Calculated properties

With r²SCAN+rVV10, we obtain for a surface Ir atom (bonded to H and 9 Ir; 1.2 Å below the adsorbate-free surface's top heavy atom) beside reacted HCl (split into Cl (on Ir) and H (on Ir)) on p(2×2)-O/Ir(111) (0.25 ML, fcc hollow) (coverage 0.98 per nm²) (remark: other products may be lower) a bond length Ir-H of 1.58 Å, a shortest bond length Ir-Ir of 2.70 Å and a longest bond length Ir-Ir of 2.73 Å.